Computed values

compound  case  theory  remark  quadrupole coupling C_Q of ⁶⁷Zn [MHz]
a-InGaZnO4 model prepared by cooling at 3 K/ps  Zn atom (bonded to 5 O at 1.92 to 2.29 Å), pristine, quenched model 2  HSE06 on r2SCAN geometries  such values missed their lab check; a learned potential made the glass; the sign means little, as η is near 1  -25.8